formula & functional & energy of the lowest d-d exciton by the Bethe-Salpeter equation [eV] \\
\hline
ilmenite-type NiMnO$_{3}$ & the spin-polarised Bethe-Salpeter equation (on G0W0's levels from HSE06) & 1.15 \\